First-principles data

LaLiO2 [C2/m]
functional: MACE-MPA-0 (machine-learned potential)
volume per atom: 18 A^3/atom